At the r²SCAN level, InGeI2Br in Cm shows an average Ge-site bond length (first coordination sphere) of 2.917 Å.
At the r²SCAN level, NbTaGe3As in #8 shows an average Ge-site bond length (first coordination sphere) of 2.805 Å.